DFT results

Bi3Mg4K [R-3m, rhombohedral] / r²SCAN / lattice constant a: 4.819 Å / lattice constant c: 38.29 Å / density: 4.937 g/cm³ / mean distance to the nearest neighbour: 2.960 Å / mean distance from Mg to its 4 nearest neighbours: 2.981 Å
AlFeRuTi [F-43m, cubic], (110)-oriented surface, 4.2 Å thick film / GGA-PBEsol / mean distance to the nearest neighbour: 2.409 Å / distance between the film's outermost nuclei: 2.408 Å / shortest distance between two atoms: 2.363 Å
BaY3Ru [Pmma] / PET-MAD-S 1.6 (machine-learned potential) / shear modulus (Hill average): 16.10 GPa / Young's modulus (Hill average): 39.45 GPa / Poisson's ratio (Hill average): 0.225 / longitudinal speed of sound in a polycrystal: 3.055 km/s / transverse speed of sound in a polycrystal: 1.820 km/s / elastic Debye temperature: 184.2 K
InPt4Eu [F-43m, cubic] / TASK / density of states within about 0.4 eV of the Fermi level: 1.379 states/eV per atom / spin polarisation near the Fermi level: 77.43 % / largest spin moment on one atom: 6.428 μB
CrNb2TaN2 [P4/nmm, tetragonal] / GGA-PBEsol / volume: 11.9 Å³/atom
Ti4Ni4Ge3Si5 [Pm], Pt substituting for Ni (site 1 of 4), 1 in 8 / vdW-DF2 / density of states within about 0.4 eV of the Fermi level: 0.674 states/eV per atom
La2AgAl7 [P4mm], Pb substituting for Al (site 4 of 5), 1 in 28 / r²SCAN / substitution energy: 1.01 eV
Mo3WP6SbAs [Cm, monoclinic] / r²SCAN / transverse speed of sound in a polycrystal: 4.016 km/s / elastic Debye temperature: 526.1 K
Fe2TiSi [Fm-3m, cubic], (110)-oriented surface, 4.0 Å thick film / BEEF-vdW (remark: doubtful) / net moment: 0.41 μB/atom
SnGeSi [Imma, orthorhombic], (010)-oriented surface, H-terminated 6.3 Å slab / LDA / electron affinity: 3.72 eV
Bi4SeTe5 [C2/m, monoclinic], (010)-oriented surface, 6.5 Å thick film / LDA (remark: doubtful: it includes the strain energy of another functional's geometry) / surface energy: 0.55 J/m2
Pt2Ta [Immm, orthorhombic], (001)-oriented surface, 12.7 Å thick film / r²SCAN / mean distance to the nearest neighbour: 2.783 Å / distance between the film's outermost nuclei: 11.22 Å / shortest distance between two atoms: 2.779 Å
In5P4Sb [Imm2, orthorhombic], (010)-oriented surface, 10.6 Å thick film / GGA-PBEsol / electron affinity: 4.23 eV
AlZn4Sr2Ge3 [P-4m2, tetragonal], neutral Al-on-Zn antisite defect (site 1 of 3), 30-atom supercell, referenced to the pure elements / r²SCAN / defect formation energy: 0.03 eV
Ni9Fe2Mn [Cmmm, orthorhombic] / SevenNet-l3i5 (machine-learned potential) / shear modulus (Hill average): 79.61 GPa / Young's modulus (Hill average): 207.8 GPa / Poisson's ratio (Hill average): 0.305
Be2Zn3Se5 [R3m], (11-20) surface, 7.7 Å film / GGA-PBEsol / surface energy: 0.40 J/m2